Calculated properties

[r2SCAN ΔSCF on r2SCAN+rVV10 geometries] hydroxylated anatase TiO2(001) surface (4.7 terminal OH/nm²), Ti atom (in C8H25N4Ti; bonded to 4 N, and to O of the surface) of reacted Ti(NMe2)4 (turned into C8H25N4Ti (with H from the slab, on O)), coverage 0.78 per nm² (remark: its lab check passed, but had no case like this; the real surface's full reconstruction is left out; its calibration, in a metal, may not carry over; other products may be lower; less sure for a transition metal in a compound): Ti 2p3/2 core-level binding energy (CLBE, from the surface's pre-adsorption vacuum level, aligned to one measured peak) = 461.79 eV